formula & space group & system & functional & work function [eV] & lab value \\
\hline
orthorhombic LaNiGa2 (111) & #65 & NSP calculation & r2SCAN meta-GGA & 3.5 & - \\
tetragonal VBe4 (114) & #139 & - & r2SCAN meta-GGA & 4.7 & - \\
tetragonal Ti5Te4 (110) & #87 & - & r²SCAN+rVV10 & 4.0 & - \\
hexagonal Sc5Pb3 (11-22) & #193 & - & r²SCAN+rVV10 & 3.7 & - \\
Sr3MgAu3 & C2/m & (20-1) surface & r2SCAN meta-GGA & 2.5 & - \\
HfMoGe & Pnma & (001) surface & r2SCAN meta-GGA & 4.3 & - \\
tetragonal Zr4TiSiSb2 (100) & #140 & - & DFT (PBEsol) & 4.0 & - \\
omega-phase Zr (21-31) & - & - & r2SCAN meta-GGA & 3.4 & Zr (P63/mmc): work function = 4.1 eV (thermionic emission) \\
orthorhombic Zr3Fe4Si4 (121) & #71 & - & r²SCAN+rVV10 & 4.3 & - \\
orthorhombic Lu3Os2Ga9 (123) & #71 & - & r2SCAN meta-GGA & 4.2 & - \\
monoclinic Tb2Pt9Ge3 (100) & #15 & - & r2SCAN meta-GGA & 4.8 & - \\
trigonal MnCo3Ge2 (11-20) & #164 & - & r2SCAN meta-GGA & 4.5 & - \\
cubic BaIrAs (110) & #198 & - & r²SCAN+rVV10 & 2.2 & - \\
monoclinic HfZrNiP (012) & #11 & NSP calculation & r2SCAN meta-GGA & 3.7 & - \\
tetragonal Pt2MnAl (100) & #139 & - & r2SCAN meta-GGA & 4.8 & - \\
orthorhombic Ni3B (021) & #62 & NSP calculation & DFT-LDA & 5.3 & - \\